Computed values

DD-PBE0 on HSE06 geometries predicts that the Mo(Al) defect in aluminium nitride (charge +2, spin 1/2, about Cs symmetry, nucleus: Al with 4 N at 1.86 to 1.96 Å, 3.08 Å from the atom with the most spin, mean of 2 alike) (remark: the isotropic part lacks core polarization) has a ²⁷Al Fermi contact coupling A_iso of 23.2 MHz and an axial part b of the aluminum-27 hyperfine interaction (A∥ = A_iso + 2b) of 1.78 MHz.
HSE06//r2SCAN+rVV10 predicts that the removal of one surface atom as PI3(g) on InP(110) + 12.2 I/nm² (adsorbed on the bare surface) (1.47 nm² slab cell) (remark: not checked against measurements; a lower structure may exist; a rebuilt layer, which a real surface needn't reach; an upper bound) has an energy required for removal at the least strongly held site found, any ligands being taken from the surface of 0.45 eV.
HSE06 gives a Va(O)-Ca(Hf) pair in monoclinic hafnium(IV) oxide in P21/c, monoclinic (charge -1, spin 1/2, on the O site with 3 Hf at a mean 2.08 Å, about C1 symmetry, nucleus: O with 3 Hf at 2.04 to 2.18 Å, 3.73 Å from the atom with the most spin) a p-projected spin magnetization within the atom's PAW sphere of 0.004 electrons.
HSE06 on r2SCAN geometries gives an O atom (bonded to 1 In, 1 Ga and 2 Zn at 1.88 to 2.27 Å) in In-Ga-Zn oxide (amorphous, 1:3:2 metal atomic ratio) (melt-quench model no. 6, without defects) (remark: such values missed their lab check; a learned potential made the glass) a ¹⁷O C_Q of 3.32 MHz.
r2SCAN predicts that a Zn atom (bonded to 4 O; 2.98 Å from the defect) at an O vacancy holding two H (charge 0; as two H on metals; the missing O was bonded to 3 In and 1 Zn; nearest metals In at 2.1 Å, In at 2.1 Å, Zn at 2.3 Å, In at 2.5 Å and Zn at 2.9 Å) in amorphous In-Ga-Zn oxide (In:Ga:Zn = 3:1:1) (remark: such values missed their lab check; a learned potential made the glass) has a ⁶⁷Zn quadrupole coupling C_Q (eQV_zz/h) of 17.8 MHz and an electric field gradient asymmetry parameter of 0.23.
r2SCAN predicts that a C dangling bond with three Si neighbors and an added F atom near the 4H-SiC(11-20)/SiO2 interface (depth 0.9 Å in 4H-SiC, interface 2) (remark: one site in one model; the site was built around H, so may be tight; a lower structure may be missing; the passivant doesn't stay bonded at the defect; the defect moves or rebonds away from this site; its depth differs with its charge; not checked against measurements) has a defect passivation energy (products minus reactants) for a molecular F2 reservoir, with EF midway between the VBM and CBM of 4H-SiC of -2.43 eV and a defect passivation reaction energy from HF evolving 1/2 H2, exothermic negative, EF at midgap of 4H-SiC of 0.39 eV.
r2SCAN predicts that Se on Zn's site in zinc-blende ZnSe in F-43m (charge 0) (remark: such values missed their lab check, which had only other elements) has an initial-state chemical shift of the Zn 2p binding energy with respect to the defect-free host, averaged over 3 atoms located 4.7 Å from the center of the defect of -0.25 eV.
transition-state theory on PBEsol predicts that a single B adatom on Pd(100) (remark: the same calculation in r2SCAN+rVV10 missed its lab check on barriers; the saddle lies beneath the surface) has a hop frequency per pathway in the easiest direction at 25 °C of 0.00045 s⁻¹, a hop frequency per pathway in the easiest direction at 100 °C of 0.93 s⁻¹, a hop frequency per pathway in the easiest direction at 250 °C of 5600 s⁻¹ and a hop frequency per pathway in the easiest direction at 400 °C of 710000 s⁻¹.